Computed values

compound, symmetry, case, theory, result
Rh5Zn4Si, P4/mmm, "(101) surface, 8.7 Å film", HSE06, "near-Fermi-level density of states (DOS, window half-width ≈ 0.2 eV) 0.337 states/eV per atom"
magnesium yttrium rhodium phosphide (MgY₂Rh₄P₃), C222, -, TM, "near-Fermi-level density of states (DOS, window half-width ≈ 0.4 eV) 0.446 states/eV per atom"
calcium tin selenide (CaSn₄Se₆), Cmm2, -, GGA-PBEsol, softest optical mode frequency at q = 0 (negative if unstable) 14.52 1/cm
Ti-Pd compound Ti₅Pd, P4/mmm, "(110) face, 4.1 Å thick layer", MS1, "near-Fermi-level density of states (DOS, window half-width ≈ 0.2 eV) 1.101 states/eV per atom"